DFT results

We ran DFT-r2SCAN on a Zn atom (bonded to 4 O; 3.49 Å from the defect) at an O vacancy holding one H (charge -1; as H on metal; the missing O was bonded to 4 Zn; nearest metals Zn at 1.6 Å, Zn at 1.8 Å, Zn at 1.8 Å, Zn at 2.5 Å and Zn at 3.4 Å) in non-crystalline Ga-Zn oxide of metal composition Ga:Zn = 1:5 (remark: not checked against measurements; a learned potential made the glass; metals trap two of the electrons, and in HSE06 such forms are almost never as stable as charge +1; without the cell's charged background, about 0.2 eV higher per unit of positive charge; with the core hole its sign may differ) and found that its initial-state Zn 1s binding-energy shift (relative to its element's mean in the defect-free film) is -0.05 eV and its initial-state Zn 1s binding-energy shift (relative to the same atom without the defect) is -0.07 eV.
We ran DFT-r2SCAN on a Zn atom (bonded to 5 O; 3.34 Å from the defect) at an O vacancy holding one H (charge +1; as H on metal; the missing O was bonded to 2 Ga and 1 Zn; nearest metals Ga at 1.8 Å, Ga at 1.9 Å, Zn at 2.2 Å, Ga at 2.9 Å and Zn at 3.4 Å) in amorphous multicomponent oxide with In, Ga and Zn cations in a mole ratio of 1:3:2 (remark: not checked against measurements; a learned potential made the glass; without the cell's charged background, about 0.2 eV higher per unit of positive charge; with the core hole its sign may differ) and found that its initial-state Zn 1s binding-energy shift (relative to its element's mean in the defect-free film) is -0.06 eV and its initial-state Zn 1s binding-energy shift (relative to the same atom without the defect) is -0.20 eV.
When a Zn atom (bonded to 4 O; 2.70 Å from the defect) at interstitial H (charge -1; as H on metal; nearest metals Zn at 1.6 Å, Zn at 1.6 Å, Zn at 2.6 Å, Zn at 2.7 Å and Zn at 2.9 Å) in non-crystalline In-Zn oxide of metal composition In:Zn = 1:5 is calculated with DFT-r2SCAN (remark: not checked against measurements; a learned potential made the glass; the structure isn't a minimum in HSE06; usually not the lowest form at this charge; includes a lasting rearrangement of the glass; without the cell's charged background, about 0.2 eV higher per unit of positive charge; with the core hole its sign may differ), the initial-state Zn 1s binding-energy shift (relative to its element's mean in the defect-free film) is -0.09 eV and the initial-state Zn 1s binding-energy shift (relative to the same atom without the defect) is 0.07 eV.
When a Zn atom (bonded to 4 O; 3.37 Å from the defect) at an O vacancy (charge 0; the missing O was bonded to 1 Ga and 3 Zn; nearest metals Zn at 1.4 Å, Ga at 1.7 Å, Zn at 1.9 Å, Zn at 2.4 Å and Zn at 3.4 Å) in non-crystalline Ga-Zn oxide of metal composition Ga:Zn = 1:2 is calculated with DFT-r2SCAN (remark: not checked against measurements; a learned potential made the glass; with the core hole its sign may differ), the initial-state Zn 1s binding-energy shift (relative to its element's mean in the defect-free film) is -0.04 eV and the initial-state Zn 1s binding-energy shift (relative to the same atom without the defect) is 0.08 eV.
When a Zn atom (bonded to 4 O; 2.45 Å from the defect) at an O vacancy (charge +2; the missing O was bonded to 1 In, 1 Ga and 2 Zn; nearest metals Zn at 1.9 Å, Ga at 2.0 Å, Zn at 2.4 Å, In at 2.5 Å and Ga at 3.2 Å) in non-crystalline InGaZnO₄ is calculated with DFT-r2SCAN (remark: not checked against measurements; a learned potential made the glass; without the cell's charged background, about 0.2 eV higher per unit of positive charge; with the core hole its sign may differ), the initial-state Zn 1s binding-energy shift (relative to its element's mean in the defect-free film) is 0.06 eV and the initial-state Zn 1s binding-energy shift (relative to the same atom without the defect) is -0.06 eV.
When a Zn atom (bonded to 3 O and 1 H; to 4 O without the defect; 1.73 Å from the defect) at an O vacancy holding two H (charge 0; as two H on metals; the missing O was bonded to 2 In and 2 Zn; nearest metals In at 2.1 Å, Zn at 2.2 Å, Zn at 2.4 Å, In at 2.8 Å and Zn at 3.0 Å) in non-crystalline In-Zn oxide of metal composition In:Zn = 1:2 is calculated with DFT-r2SCAN (remark: not checked against measurements; a learned potential made the glass; includes a lasting rearrangement of the glass; with the core hole its sign may differ), the initial-state Zn 1s binding-energy shift (relative to its element's mean in the defect-free film) is 0.56 eV and the initial-state Zn 1s binding-energy shift (relative to the same atom without the defect) is -0.12 eV.
When a Zn atom (bonded to 4 O; 2.63 Å from the defect) at interstitial H (charge -1; as a hydroxyl; nearest metals Zn at 2.5 Å, Zn at 2.6 Å, Zn at 2.6 Å, Ga at 2.7 Å and In at 2.7 Å) in amorphous multicomponent oxide with In, Ga and Zn cations in a mole ratio of 2:1:3 is calculated with DFT-r2SCAN (remark: not checked against measurements; a learned potential made the glass; it may ionize in a larger cell; metals trap two of the electrons, and in HSE06 such forms are almost never as stable as charge +1; without the cell's charged background, about 0.2 eV higher per unit of positive charge; with the core hole its sign may differ), the initial-state Zn 1s binding-energy shift (relative to its element's mean in the defect-free film) is 0.01 eV and the initial-state Zn 1s binding-energy shift (relative to the same atom without the defect) is 0.12 eV.
We ran DFT-r2SCAN on a Zn atom (bonded to 4 O; 3.24 Å from the defect) at an O vacancy holding two H (charge 0; as two H on metals; the missing O was bonded to 3 In and 1 Zn; nearest metals Zn at 1.9 Å, In at 2.1 Å, In at 2.2 Å, In at 2.8 Å and In at 3.0 Å) in non-crystalline In-Zn oxide of metal composition In:Zn = 1:1 (remark: not checked against measurements; a learned potential made the glass; with the core hole its sign may differ) and found that its initial-state Zn 1s binding-energy shift (relative to its element's mean in the defect-free film) is 0.26 eV and its initial-state Zn 1s binding-energy shift (relative to the same atom without the defect) is 0.05 eV.
We ran DFT-r2SCAN on a Zn atom (bonded to 4 O; 3.70 Å from the defect) at an O vacancy holding one H (charge +1; as H on metal; the missing O was bonded to 1 Ga and 2 Zn; nearest metals Ga at 1.8 Å, Zn at 2.1 Å, Zn at 2.8 Å, Zn at 3.2 Å and Zn at 3.3 Å) in amorphous multicomponent oxide with In, Ga and Zn cations in a mole ratio of 1:1:4 (remark: not checked against measurements; a learned potential made the glass; without the cell's charged background, about 0.2 eV higher per unit of positive charge; with the core hole its sign may differ) and found that its initial-state Zn 1s binding-energy shift (relative to its element's mean in the defect-free film) is 0.03 eV and its initial-state Zn 1s binding-energy shift (relative to the same atom without the defect) is 0.03 eV.
We ran DFT-r2SCAN on a Zn atom (bonded to 4 O; 3.92 Å from the defect) at an O vacancy (charge 0; the missing O was bonded to 2 Ga and 1 Zn; nearest metals Zn at 1.5 Å, Ga at 1.6 Å, Ga at 1.8 Å, Ga at 3.1 Å and Ga at 3.3 Å) in non-crystalline Ga-Zn oxide of metal composition Ga:Zn = 2:1 (remark: not checked against measurements; a learned potential made the glass; with the core hole its sign may differ) and found that its initial-state Zn 1s binding-energy shift (relative to its element's mean in the defect-free film) is 0.01 eV and its initial-state Zn 1s binding-energy shift (relative to the same atom without the defect) is -0.30 eV.
We ran DFT-r2SCAN on a Zn atom (neighbours O at 1.90, 1.97 and 1.99 Å; H at 1.66 Å; nearest metal Zn at 2.63 Å; 1.66 Å from the defect) at an O vacancy holding one H (charge +1; as H on metal; the missing O was bonded to 2 In and 2 Zn; nearest metals Zn at 1.8 Å, In at 2.2 Å, In at 2.2 Å, Zn at 2.9 Å and Zn at 3.5 Å) in amorphous In-Ga-Zn oxide (In:Ga:Zn = 5:1:3) (remark: not checked against measurements; a learned potential made the glass; without the cell's charged background, about 0.2 eV higher per unit of positive charge; with the core hole its sign may differ) and found that its initial-state Zn 1s binding-energy shift (relative to its element's mean in the defect-free film) is 0.77 eV and its initial-state Zn 1s binding-energy shift (relative to the same atom without the defect) is 0.86 eV.
We ran DFT-r2SCAN on a Zn atom (neighbours O at 1.94, 1.95, 1.96 and 2.06 Å; nearest metal Ga at 2.98 Å) in amorphous In-Ga-Zn oxide (In:Ga:Zn = 1:2:1) (defect-free, quenched sample 7) (remark: not checked against measurements; a learned potential made the glass) and found that its initial-state Zn 1s binding-energy shift (relative to its element's mean in the defect-free film) is -0.17 eV.
When a Zn atom (bonded to 4 O; 3.83 Å from the defect) at an O vacancy holding one H (charge +1; as H on metal; the missing O was bonded to 2 Ga and 1 Zn; nearest metals Ga at 1.8 Å, Ga at 1.8 Å, Zn at 2.6 Å, Zn at 3.2 Å and Ga at 3.4 Å) in amorphous multicomponent oxide with In, Ga and Zn cations in a mole ratio of 1:3:6 is calculated with DFT-r2SCAN (remark: not checked against measurements; a learned potential made the glass; without the cell's charged background, about 0.2 eV higher per unit of positive charge; with the core hole its sign may differ), the initial-state Zn 1s binding-energy shift (relative to its element's mean in the defect-free film) is -0.29 eV and the initial-state Zn 1s binding-energy shift (relative to the same atom without the defect) is 0.00 eV.
We ran DFT-r2SCAN on a Zn atom (bonded to 4 O; 2.92 Å from the defect) at an O vacancy with one H 4.0 Å away (charge -1; as H on metal; the missing O was bonded to 2 Ga and 2 Zn; the metals nearest to the vacant site are Ga at 1.3 Å, Zn at 1.8 Å, Zn at 2.1 Å, Zn at 3.2 Å and Zn at 3.4 Å) in non-crystalline Ga-Zn oxide of metal composition Ga:Zn = 1:1 (remark: not checked against measurements; a learned potential made the glass; metals trap two of the electrons; without the cell's charged background, about 0.2 eV higher per unit of positive charge; with the core hole its sign may differ) and found that its initial-state Zn 1s binding-energy shift (relative to its element's mean in the defect-free film) is 0.17 eV and its initial-state Zn 1s binding-energy shift (relative to the same atom without the defect) is -0.23 eV.
When a Zn atom (bonded to 4 O; 3.05 Å from the defect) at interstitial H (charge +1; as a hydroxyl; nearest metals Zn at 2.4 Å, Zn at 2.5 Å, Zn at 2.7 Å, In at 2.8 Å and Zn at 3.0 Å) in non-crystalline In-Zn oxide of metal composition In:Zn = 1:3 is calculated with DFT-r2SCAN (remark: not checked against measurements; a learned potential made the glass; without the cell's charged background, about 0.2 eV higher per unit of positive charge; with the core hole its sign may differ), the initial-state Zn 1s binding-energy shift (relative to its element's mean in the defect-free film) is -0.20 eV and the initial-state Zn 1s binding-energy shift (relative to the same atom without the defect) is 0.08 eV.